DFT results

[r2SCAN+U] rutile VO2 in P42/mnm: electron band mass = 1.20 m_0
[r2SCAN+rVV10] rhombohedral PbSeBr₆ in R3̄: electron band mass = 0.69 m_0
[r2SCAN meta-GGA] monoclinic Rb₃Dy₂ErO₆ in C2/m: electron band mass = 0.58 m_0
[r2SCAN+rVV10] monoclinic C₄H₆N₂O in C2/c: electron band mass = 6.20 m_0
[r2SCAN+rVV10] monoclinic TlBrF₂ in C2/m: electron band mass = 0.39 m_0
[r2SCAN meta-GGA] ZrIrBi in F-43m: electron band mass = 0.11 m_0
[r2SCAN+rVV10] orthorhombic InI₂F in Immm: electron band mass = 0.46 m_0
[r2SCAN+rVV10] monoclinic K₂PaI₂Br₄ in C2/m: electron band mass = 9.90 m_0
[r2SCAN meta-GGA] trigonal Na₂IrCuH₆ in P3̄m1: electron band mass = 0.54 m_0
[r2SCAN meta-GGA] trigonal Cs₂PdC₂ in P3̄m1: electron band mass = 0.55 m_0
[r2SCAN meta-GGA] hexagonal SrPuN₂ in P6₃/mmc: electron band mass = 1.70 m_0
[r2SCAN meta-GGA] LaWN3 in Ama2: electron band mass = 0.48 m_0
[r2SCAN+rVV10] triclinic C₃₂H₃₀N₆O₆V₂ in P1̄: electron band mass = 5.60 m_0
[r2SCAN+rVV10] monoclinic C₆H₄N₈O₃ in C2/c: electron band mass = 6.90 m_0
[r2SCAN+rVV10] orthorhombic GaBr₂F in Pnna: electron band mass = 0.50 m_0
[r2SCAN+U+rVV10] hexagonal KNiBr₃ in P6₃/mmc: electron band mass = 5.40 m_0
[r2SCAN meta-GGA] tetragonal Li₂AgSbS₄ in I4̄: electron band mass = 0.56 m_0
[r2SCAN+rVV10] CsScP2S7 in C2: electron band mass = 0.88 m_0
[r2SCAN+U] triclinic FeGeF₆ in P1̄: electron band mass = 0.61 m_0
[r2SCAN meta-GGA] Li3IrO4 in C2/m: electron band mass = 15.00 m_0
[r2SCAN+U] K3USi2O8 in P-3m1: electron band mass = 5.10 m_0
[r2SCAN+rVV10] TlSb3S5 in P21/c: electron band mass = 0.99 m_0
[r2SCAN+rVV10] tetragonal Sr₅OS₄ in I4: electron band mass = 0.50 m_0
[r2SCAN+U] orthorhombic SrCr₂O₄ in Pmmn: electron band mass = 2.10 m_0